Q: What does DFT (r2SCAN) give for N(O)–As(Ge) in argutite (GeO2) (charge state 0)?
A: The Bader charge of O (mean over 2 atoms 2.9 Å from the defect's centre) is -1.30 e, the Bader charge of O (mean over 2 atoms 3.0 Å from the defect's centre) is -1.29 e, the Bader charge of O (mean over 2 atoms 3.5 Å from the defect's centre) is -1.29 e, the Bader charge of O (one atom 3.6 Å from the defect's centre) is -1.30 e and the Bader charge of Ge (one atom 3.6 Å from the defect's centre) is 2.58 e.

Task: estimate the DFT (r2SCAN) result for a H(i) center in InGaZnO4 (P2/m) (+1 charge state, Ga and Zn arranged in ordered rows).
Answer: Bader charge of O (one atom 1.0 Å from the defect's centre) -1.31 e, Bader charge of O (mean over 2 atoms 2.1 Å from the defect's centre) -1.29 e, Bader charge of Zn (mean over 2 atoms 2.2 Å from the defect's centre) 1.33 e, Bader charge of O (one atom 2.2 Å from the defect's centre) -1.30 e, Bader charge of Ga (one atom 2.3 Å from the defect's centre) 1.94 e and Bader charge of In (one atom 2.3 Å from the defect's centre) 1.91 e

Task: estimate the DFT (r2SCAN) result for O at a vacancy trap on the Al sublattice of Mo3Al (Pm-3n) (O coordinated by 4 Mo).
Answer: Bader charge of O -1.14 e and Bader volume of O 9.5 Å³

Q: What does r²SCAN on r²SCAN+rVV10 geometries give for an O atom (bonded to C and Hf; one of 4 alike) of intact adsorbed Hf(OEt)4 on (0001) surface of β-Si3N4 with NH2 and NH coverages of 6.0 and 6.0 nm⁻² (adsorbed at an areal density of 0.67/nm²)?
A: The Bader charge of O (ground state) is -1.24 e, the Bader charge of O (with the core hole, counting its charge) is -0.71 e, the adsorbate's gain of Bader electrons with the core hole (which overstates the charge transfer) is 0.07 and the range of the initial-state O 1s shifts over the like atoms (highest less lowest) is 0.39 eV.

Task: estimate the DFT (r2SCAN) result for Au on Si's site in alpha-quartz SiO2 (P3221) (charge -3).
Answer: Bader charge of O (one atom 3.1 Å from the defect's centre) -1.63 e, Bader charge of O (one atom 3.3 Å from the defect's centre) -1.62 e, Bader charge of Si (one atom 3.3 Å from the defect's centre) 3.17 e, Bader charge of O (one atom 3.4 Å from the defect's centre) -1.62 e, Bader charge of O (one atom 3.7 Å from the defect's centre) -1.62 e and Bader charge of Si (mean over 2 atoms 3.7 Å from the defect's centre) 3.21 e

Task: estimate the DFT (r2SCAN) result for a W(i) center in monoclinic HfO2 (P2_1/c) (charge state +2).
Answer: Bader charge of O (mean over 2 atoms 2.1 Å from the defect's centre, the lower in value of 2 sorts there) -1.31 e, Bader charge of O (one atom 2.1 Å from the defect's centre, the higher in value of 2 sorts there) -1.27 e, Bader charge of O (mean over 3 atoms 2.2 Å from the defect's centre) -1.30 e, Bader charge of O (one atom 2.3 Å from the defect's centre) -1.33 e, Bader charge of Hf (one atom 2.5 Å from the defect's centre) 2.42 e and Bader charge of Hf (one atom 2.8 Å from the defect's centre, the lower in value of 2 sorts there) 2.50 e

Q: What does DFT (r2SCAN) give for Si(Zr)–C(O) in baddeleyite (ZrO2) (net charge +2, at the O lattice position having 3 Zr atoms 2.05 to 2.16 Å away)?
A: The Bader charge of O (one atom 5.4 Å from the defect's centre) is -1.34 e.

Q: What does DFT (r2SCAN) give for oxygen interstitial migration in Ti2AlC (P6_3/mmc) (at the highest saddle for diffusion in three dimensions, O next to 1 Al and 3 Ti, host C displaced off the lattice sites)?
A: The Bader charge of O is -1.54 e and the Bader volume of O is 11.6 Å³.

Q: What does r²SCAN on r²SCAN+rVV10 geometries give for an O atom (in CO; bonded to C) of reacted CoCp(CO)2 (split into C6H5CoO (on W) and CO (on W)) on bare W(110) slab (adsorbed at an areal density of 0.88/nm²) (remark: other products may be lower)?
A: The Bader charge of O (ground state) is -1.17 e, the Bader charge of O (with the core hole, counting its charge) is -0.76 e and the adsorbate's gain of Bader electrons with the core hole (which overstates the charge transfer) is 1.02.

Q: What does r²SCAN on r²SCAN+rVV10 geometries give for an O atom (bonded to C, and to Mo of the surface) of intact adsorbed CoCp(CO)2 on Mo(110), with half a layer of O in threefold hollows (2×1) (coverage 0.89 per nm²)?
A: The Bader charge of O (ground state) is -1.16 e, the Bader charge of O (with the core hole, counting its charge) is -0.78 e and the adsorbate's gain of Bader electrons with the core hole (which overstates the charge transfer) is 0.85.

Task: estimate the DFT (r2SCAN) result for O(i)–O(i) in monoclinic Ga2O3 (charge +2, on the O site with 3 Ga at 1.84 to 1.94 Å, atom: O with 2 O at 1.42 to 1.44 Å, part of the defect).
Answer: Bader charge of O (ground state) -0.13 e

Q: What does DFT (r2SCAN) give for a La(Sr) center in antiferrodistortive SrTiO3 (charge state +1)?
A: The Bader charge of O (mean over 3 atoms 2.6 Å from the defect's centre) is -1.31 e, the Bader charge of O (mean over 4 atoms 2.7 Å from the defect's centre) is -1.30 e, the Bader charge of O (mean over 3 atoms 2.8 Å from the defect's centre) is -1.30 e, the Bader charge of O (mean over 2 atoms 2.9 Å from the defect's centre) is -1.30 e, the Bader charge of Ti (mean over 3 atoms 3.4 Å from the defect's centre) is 2.29 e and the Bader charge of Sr (mean over 6 atoms 3.9 Å from the defect's centre) is 1.63 e.